DFT results

We ran LAK on a Ga substitutional on Sn in ordered Si₀.₅Ge₀.₃₇₅Sn₀.₁₂₅ (No. 1) (substituted fraction x = 1/4) and found that its calculated widest gap near the Fermi level is 0.565 eV and its calculated gap between filled and empty levels is 0.000 eV. When BeCdSeTe (No. 156) is calculated with r2SCAN meta-GGA, the calculated widest gap near the Fermi level is 1.720 eV and the calculated gap between filled and empty levels is 1.720 eV. We ran HSE06 hybrid DFT on Ba₂O₉SrTi₃ (No. 38) and found that its calculated widest gap near the Fermi level is 3.479 eV and its calculated gap between filled and empty levels is 3.479 eV. We ran PBEsol0 on Al₆BGaP₈ (No. 111) and found that its calculated widest gap near the Fermi level is 2.701 eV and its calculated gap between filled and empty levels is 2.701 eV. When ordered Hg₀.₅Zn₀.₅Te (No. 160) is calculated with DFT (PBE), the calculated widest gap near the Fermi level is 0.257 eV and the calculated gap between filled and empty levels is 0.257 eV. When KMgP (No. 67) (at a (110) biaxial strain of -4.5%, indices referred to the ordered structure's axes) is calculated with AM05, the calculated widest gap near the Fermi level is 1.933 eV and the calculated gap between filled and empty levels is 1.933 eV. When an In substitutional on Sn in GeN₄SiSn (No. 8) (substituted fraction x = 1/4) is calculated with DFT (PBEsol), the calculated widest gap near the Fermi level is 0.943 eV and the calculated gap between filled and empty levels is 0.000 eV. In the lab, undoped BC2N (phase not stated) shows a band gap of 2.0 eV. When a neutral B-on-C antisite (next to 2 C and 2 N) in BC₂N (No. 25) (supercell size: 32 atoms) is calculated with optB88-vdW, the calculated widest gap near the Fermi level is 1.952 eV and the calculated gap between filled and empty levels is 0.000 eV. We ran DFT (PBEsol) on a Si substitutional on Al in ordered In₀.₂₅Ga₀.₂₅Al₀.₅N (No. 111) (substituted fraction x = 1/8) and found that its calculated widest gap near the Fermi level is 1.785 eV and its calculated gap between filled and empty levels is 0.000 eV. We ran PBE0@PBE on ordered HfS₀.₂₅Se₁.₇₅ (No. 1) and found that its calculated widest gap near the Fermi level is 1.771 eV and its calculated gap between filled and empty levels is 1.771 eV. We ran r²SCAN+D3(BJ) on GaAl2PAs2 (P3m1) and found that its calculated widest gap near the Fermi level is 1.622 eV and its calculated gap between filled and empty levels is 1.622 eV. When a Hf substitutional on In (site 1 of 2) in ordered In₀.₅Al₀.₅Sb (No. 8) (x_Hf = 12.5%) is calculated with DFT (PBEsol) (remark: doubtful: the moment doesn't fit the electron count, so bands are partly filled on this k-mesh), the calculated widest gap near the Fermi level is 0.741 eV and the calculated gap between filled and empty levels is 0.000 eV. Measurements on CSi (F-43m) find a band gap of 2.42 eV (cubic). When 3C-CSi (No. 216) is calculated with HSE06@PBE, the calculated widest gap near the Fermi level is 2.258 eV and the calculated gap between filled and empty levels is 2.258 eV. We ran HSE06 hybrid DFT on a neutral Mo-site vacancy (site 4 of 4) in ordered MoS₁.₅Te₀.₂₅Se₀.₂₅ (No. 8) (supercell size: 24 atoms) and found that its calculated widest gap near the Fermi level is 0.317 eV and its calculated gap between filled and empty levels is 0.317 eV. We ran PBE+D3(BJ) on a Se substitutional on P in cubic Ca₃Cl₃P (substituted fraction x = 1/4) and found that its calculated widest gap near the Fermi level is 2.062 eV and its calculated gap between filled and empty levels is 0.000 eV. When a neutral Li interstitial in CuAlTi2O6 (R3) (40-atom cell) is calculated with AM05, the calculated widest gap near the Fermi level is 0.940 eV and the calculated gap between filled and empty levels is 0.000 eV. When a neutral As-on-Sb antisite (site 2 of 4) in GaAl7As4Sb4 (P1) (32-atom cell) is calculated with PBE0@PBE, the calculated widest gap near the Fermi level is 1.913 eV and the calculated gap between filled and empty levels is 1.913 eV. We ran PBE+D3(BJ) on an As substitutional on Se in ordered AlSe₀.₂₅S₀.₇₅ (No. 156) (substituted fraction x = 1/4) (remark: doubtful) and found that its calculated widest gap near the Fermi level is 0.866 eV. When Na2LiF3 (P-3m1) is calculated with PW91, the calculated widest gap near the Fermi level is 6.536 eV and the calculated gap between filled and empty levels is 6.536 eV. We ran DFT (PBEsol) on a neutral Ge-site vacancy (site 1 of 2) in ordered Ge₀.₅Si₀.₅O₂ (No. 9) (supercell size: 24 atoms) and found that its calculated widest gap near the Fermi level is 2.491 eV and its calculated gap between filled and empty levels is 0.473 eV. We ran GFN1-xTB (tight binding) on a neutral Si-on-Ge antisite (site 3 of 3) in ordered Ge₀.₂₅Si₀.₇₅ (No. 156) (supercell size: 48 atoms) and found that its calculated widest gap near the Fermi level is 0.292 eV and its calculated gap between filled and empty levels is 0.292 eV. We ran MS2 on a neutral Ga-on-In antisite (site 1 of 2) in Ga₂InN₃ (No. 156) (supercell size: 36 atoms) and found that its calculated widest gap near the Fermi level is 0.665 eV and its calculated gap between filled and empty levels is 0.665 eV. We ran DFT-LDA on a neutral Al-on-In antisite in ordered InGa₀.₅Al₀.₅O₃ (No. 187) (supercell size: 30 atoms) and found that its calculated widest gap near the Fermi level is 1.449 eV and its calculated gap between filled and empty levels is 1.449 eV. We ran HSEsol on a neutral Pb-on-I antisite (4-fold site) in I₂Li₄PbSe₂ (No. 123) (supercell size: 36 atoms) (remark: doubtful) and found that its calculated widest gap near the Fermi level is 0.275 eV and its net spin moment of the cell is 1 μB. When a neutral In-site vacancy in ordered In₀.₅Al₁.₅O₃ (No. 146) (supercell size: 40 atoms) is calculated with HSEsol, the calculated widest gap near the Fermi level is 3.542 eV, the calculated gap between filled and empty levels is 0.796 eV, the net spin moment of the cell is 3 μB and the largest spin moment on one atom is 0.626 μB. We ran PBE0@PBE on a neutral S-site vacancy in a sheet of ordered GeS₀.₅Se₀.₅ (supercell size: 32 atoms) and found that its calculated widest gap near the Fermi level is 1.724 eV and its calculated gap between filled and empty levels is 1.724 eV. We ran revTPSS on a neutral Sb vacancy (next to 1 Se and 5 Te) in a sheet of Bi2Sb2Se3Te3 (20-atom cell) and found that its calculated widest gap near the Fermi level is 0.725 eV and its calculated gap between filled and empty levels is 0.000 eV. We ran DFT-LDA on an In substitutional on Sn (site 1 of 2) in PtS₄Sn (No. 156) (substituted fraction x = 1/6) and found that its calculated widest gap near the Fermi level is 0.560 eV and its calculated gap between filled and empty levels is 0.000 eV. In the lab, Ga0.25Al0.75As (alloy, F-43m) shows a band gap of 2.0 eV (300 K, indirect, Schottky barrier photoresponse). When ordered Ga₀.₂₅Al₀.₇₅As (No. 1) is calculated with DFT-LDA, the calculated widest gap near the Fermi level is 1.362 eV and the calculated gap between filled and empty levels is 1.362 eV. We ran DFT (PBE) on Si substituting for P in cristobalite-type BPO4 (I-4) (1 in 5) and found that its calculated widest gap near the Fermi level is 6.896 eV and its calculated gap between filled and empty levels is 0.000 eV. When a neutral S-site vacancy in ordered ZnS₀.₅Se₀.₅ (No. 115) (supercell size: 32 atoms) is calculated with B3LYP, the calculated widest gap near the Fermi level is 2.898 eV and the calculated gap between filled and empty levels is 2.898 eV. We ran WC on Al₃AsGa₃P₅ (No. 156) and found that its calculated widest gap near the Fermi level is 1.160 eV and its calculated gap between filled and empty levels is 1.160 eV.